DFT results

CsBa₇Ge₃Bi (space group Pm) / r2SCAN+rVV10 / net magnetization: 0.00 Bohr magnetons per atom
Li2WO4 (space group Fmm2) / HSE06 / net magnetization: 0.00 Bohr magnetons per atom
LuFe8Co4 (space group I4/mmm) / PBE / net magnetization: 1.99 Bohr magnetons per atom
ScPt₄AuGe (space group P4/mmm) / r2SCAN / net magnetization: 0.00 Bohr magnetons per atom
GaAl3O6 (space group Pc) / PBE / net magnetization: 0.00 Bohr magnetons per atom
SiF4 (space group I-43m) / r2SCAN / net magnetization: 0.00 Bohr magnetons per atom
InOI (space group Pmmn) / rev-vdW-DF2 / net magnetization: 0.00 Bohr magnetons per atom
LiFeF₃ (space group P1̄) / PBE / net magnetization: 0.00 Bohr magnetons per atom